Within HSE06, Cr2CuAgSbS6 [C2] is found to have a volume per atom of 22.1 Å3/atom.